Simulation summary

Compound; Method; Remark; Thermochemical threshold at 0 K [eV]
ion-pair production in the gas phase (e + OsOF4 → O⁺ + OsF4⁻ + e); CCSD(T)//ωB97X-D3(BJ); "not checked against measurements; a large triples correction"; 14.20